optB88-vdW run on monoclinic In8Ge3 in C2/m (remark: doubtful: it includes the strain energy of another functional's geometry) finished: energy of formation = 0.1 eV per atom
r²SCAN run on tetragonal Mo2Co5NiAl4 in I4/mmm finished: density = 7.677 g/cm³, mean distance to the nearest neighbour = 2.454 Å, lattice constant a = 3.866 Å, lattice constant c = 18.91 Å, mean distance from the Mo site to its 12 nearest neighbours = 2.654 Å